Calculated properties

Crystal, Space group, Case, Theory, Remark, Result
Zn4TeSSe2, Pm, -, GGA-PBEsol, doubtful, static dielectric constant ε_0 10.4
ordered Cd₀.₅Hg₀.₅Te, "I4̄2d, #122", "(110) face, 9.2 Å film", BLYP, -, E_vac − E_CBM 3.71 eV